DFT results

C$_{22}$H$_{24}$S$_{2}$ [P$\bar{1}$], at 2 GPa / HSE06+D3 / theoretical smallest direct gap 3.362 eV
CsKNa$_{2}$Hg$_{4}$P$_{4}$ [I4mm] / M06-SX / theoretical smallest direct gap 0.402 eV
Ag$_{4}$Zn$_{2}$TiGeTe$_{8}$ [C2] / LDA+U / theoretical smallest direct gap 0.445 eV
KRb2Ag3BiSb [R3m] / DFT-HSE06 / theoretical smallest direct gap 1.840 eV / hole mass (harmonic mean over directions) 0.715 m_e